Computed values

Compound & Symmetry & Functional & K0 [GPa] \\
\hline
HfPtCu2 & P4/mmm & SevenNet-0 (machine-learned potential) & 152 \\